Calculated properties

crystal & symmetry & case & functional & remark & formation energy [eV/atom] \\
\hline
BaSrFe4Se6 & Amm2 & spins ferromagnetic & PBE & - & -0.77 \\
KBiRu2O6 & P4/mmm & - & revPBE & doubtful: it includes the strain energy of another functional's geometry & -0.91 \\
CaMnBO₄ & Ccc2 & - & PBE+U & - & -2.68 \\
tetragonal BiOI & P4/nmm, no. 129 & - & vdW-DF2 & - & -1.17 \\
ScInAl$_2$O$_6$ & R32, no. 155 & R32 order with 100% unlike pairs & r2SCAN & doubtful: it includes the strain energy of another functional's geometry & -3.02 \\
Fe$_3$NiP$_4$ & Pm, no. 6 & - & LDA & - & -0.70 \\
Au$_2$SbAsO$_8$ & C2, no. 5 & - & PBE & doubtful & -0.64 \\
MoZrN$_2$ & Pnnm, no. 58 & - & WC & doubtful: it includes the strain energy of another functional's geometry & -1.08 \\